DFT results

As measured, unstrained Ge (diamond, Fd-3m) has a highest zone-centre phonon of 300.7 cm⁻¹ (single crystal, 298 K, Raman scattering).
Q: What does HSE06 give for 4H-Ge (-2.4% strain along the [11-20] axis, no transverse cell relaxation) (remark: without LO-TO splitting)?
A: The highest optical phonon frequency at Γ is 311 cm⁻¹.

Task: estimate the MACE-MPA-0 (machine-learned potential) result for ZrIr2Ga in I4/mmm (using the TiIr2Ga cell parameters) (remark: without LO-TO splitting).
Answer: highest optical phonon frequency at Γ 274 cm⁻¹